Computed values

Sb(01-12)/1L-GaTe junction / r2SCAN+rVV10 with HSE06 band edges (remark: this method failed a lab check: a barrier's change between two contacts, against spectra) / electron barrier height 0.726 eV / hole barrier height 1.40 eV
Ti<sub>3</sub>C<sub>2</sub>Cl<sub>2</sub>/1L-GaSe junction / r2SCAN+rVV10 with HSE06 band edges (remark: this method failed a lab check: a barrier's change between two contacts, against spectra) / electron barrier height 1.25 eV / hole barrier height 1.74 eV
Cr(111) on top of V<sub>2</sub>O<sub>5</sub>(001) / r2SCAN+rVV10 with HSE06 band edges (remark: this method failed a lab check: a barrier's change between two metals on one substrate) / electron barrier height 0.285 eV / hole barrier height 2.55 eV
LaOBr(001)/Cu(001) interface / r2SCAN+rVV10 with HSE06 band edges / electron barrier height 1.25 eV
Pt(111) on top of t-HfO<sub>2</sub>(101) / r2SCAN+rVV10 with HSE06 band edges (remark: this method failed a lab check: a barrier's change between two metals on one substrate) / electron barrier height 3.27 eV / hole barrier height 3.03 eV; vs measured: Pt on HfO2: Schottky barrier for electrons = 3.3 eV (film, from band gap minus valence band offset, XPS), Schottky barrier for holes = 2.8 eV (film, valence band top relative to Pt Fermi level, XPS)
NiSi<sub>2</sub>(111)/1L-antimonene junction / r2SCAN+rVV10 with HSE06 band edges (remark: the sheet didn't stay whole; this method failed a lab check: a barrier's change between two contacts, against spectra) / electron barrier height 1.02 eV / hole barrier height 0.451 eV
Sr<sub>2</sub>Nb<sub>5</sub>O<sub>9</sub>(001) on top of AlTaO<sub>4</sub>(010) / r2SCAN+rVV10 with HSE06 band edges (remark: this method failed a lab check: a barrier's change between two metals on one substrate) / electron barrier height 0.253 eV / hole barrier height 4.73 eV
Na<sub>2</sub>O(111)/Tl(0001) interface / r2SCAN+rVV10 with HSE06 band edges / electron barrier height 1.61 eV
LaSe(100) on top of TiPtSn(100) / r2SCAN+rVV10 with HSE06 band edges (remark: this method failed a lab check: a barrier's change between two metals on one substrate) / electron barrier height 0.643 eV / hole barrier height 0.562 eV
TiN(100) on top of B<sub>6</sub>As(10-11) / r2SCAN+rVV10 with HSE06 band edges (remark: this method failed a lab check: a barrier's change between two metals on one substrate) / electron barrier height 2.04 eV / hole barrier height 1.35 eV
MnSb(10-11) on top of PbClF(001) / r2SCAN+rVV10 with HSE06 band edges (remark: this method failed a lab check: a barrier's change between two metals on one substrate) / electron barrier height 0.644 eV / hole barrier height 3.64 eV
NiAs(10-10) on top of YAlO<sub>3</sub>(100) / r2SCAN+rVV10 with HSE06 band edges (remark: this method failed a lab check: a barrier's change between two metals on one substrate) / electron barrier height 5.01 eV / hole barrier height 2.35 eV
Mg(0001)/1L-SnS<sub>2</sub> junction / r2SCAN+rVV10 with HSE06 band edges (remark: the sheet didn't stay whole; this method failed a lab check: a barrier's change between two contacts, against spectra) / electron barrier height -0.516 eV / hole barrier height 2.98 eV
Mo<sub>2</sub>GaC(0001) on top of CaZn<sub>2</sub>As<sub>2</sub>(0001) / r2SCAN+rVV10 with HSE06 band edges (remark: this method failed a lab check: a barrier's change between two metals on one substrate) / electron barrier height 0.476 eV / hole barrier height 0.738 eV
Fm-3m Cu(100) on P-1 HfZrO4(001) [baddeleyite (001)] / r2SCAN+rVV10 with HSE06 band edges (remark: this method failed a lab check: a barrier's change between two metals on one substrate) / electron barrier height 1.35 eV / hole barrier height 4.02 eV
NdGa<sub>2</sub>(10-12) on top of BaMg<sub>2</sub>P<sub>2</sub>(10-11) / r2SCAN+rVV10 with HSE06 band edges (remark: this method failed a lab check: a barrier's change between two metals on one substrate; 4f levels left out) / electron barrier height 0.300 eV / hole barrier height 1.46 eV
Au(110) on top of AcOBr(001), coincidence cell 2 / r2SCAN+rVV10 with HSE06 band edges (remark: this method failed a lab check: a barrier's change between two metals on one substrate) / electron barrier height 2.42 eV / hole barrier height 2.76 eV
Ag(111) on top of HfSe<sub>2</sub>(0001) / r2SCAN+rVV10 with HSE06 band edges (remark: this method failed a lab check: a barrier's change between two metals on one substrate) / electron barrier height 0.162 eV / hole barrier height 0.837 eV
AlGaAs<sub>2</sub>(001) with an In overlayer / r2SCAN with HSE06 band edges (remark: this method failed a lab check: a barrier's change between two contacts on one III–V crystal; this method failed a lab check: a barrier's change between two nitrides or other such compounds on Si or Ge) / electron barrier height 1.15 eV / hole barrier height 0.594 eV
P4/mbm V3B2(100) on R3m InGaZnO4(11-20) / r2SCAN+rVV10 with HSE06 band edges (remark: this method failed a lab check: a barrier's change between two metals on one substrate) / electron barrier height -0.0316 eV / hole barrier height 3.02 eV
HfSiO<sub>4</sub>(100)/Ru(0001) interface / r2SCAN+rVV10 with HSE06 band edges / electron barrier height 2.98 eV
Fm-3m Au(110) on P-3m1 Ba3MgNb2O9(11-20), fit 3 / r2SCAN+rVV10 with HSE06 band edges (remark: this method failed a lab check: a barrier's change between two metals on one substrate) / electron barrier height 1.47 eV / hole barrier height 2.78 eV
Pm-3m LuMg(110) on Ia-3 Gd2O3(110) / r2SCAN+rVV10 with HSE06 band edges (remark: this method failed a lab check: a barrier's change between two metals on one substrate; 4f levels left out) / electron barrier height 0.831 eV / hole barrier height 4.56 eV
AuZn(110) on top of ZnSe<sub>2</sub>(110), coincidence cell 2 / r2SCAN+rVV10 with HSE06 band edges (remark: this method failed a lab check: a barrier's change between two metals on one substrate) / electron barrier height 1.23 eV / hole barrier height 0.428 eV